BiSnPS<sub>6</sub> [R3] by LAK → calculated band gap 1.2 eV
YBiO<sub>4</sub> [I4<sub>1</sub>/amd], under biaxial strain of -2.4% in the (001) plane, other dimensions fixed by r2SCAN → mean distance to the nearest neighbour 2.023 Å, shortest distance from O to its first shell of neighbours 1.980 Å, longest distance from O to its first shell of neighbours 1.980 Å